DFT results

## sublimation Ag2(thd)2(PEt3)2(s) → Ag2(thd)2(PEt3)2(g), molecular crystal, space group P-1, Z = 2 in the primitive cell
r2SCAN-D4//rev-vdW-DF2 results
remark: the same calculation in rev-vdW-DF2 missed its lab check on differences between like compounds
subl. enthalpy (298 K): 174.4 kJ mol⁻¹